First-principles data

Q: What does r2SCAN+rVV10 give for TaNb2C3 (space group Immm) (+4.5% shear strain between [010] and [100])?
A: The density of states within about 0.2 eV of the Fermi level is 0.320 states/eV per atom.

Task: estimate the r²SCAN result for MoO6Re (space group No. 123) (+2% (001) biaxial strain, out-of-plane dimension fixed).
Answer: density of states within about 0.2 eV of the Fermi level 0.164 states/eV per atom, energy relative to the unstrained cell 21.79 meV/atom and mean in-plane stress, positive in tension 12.16 GPa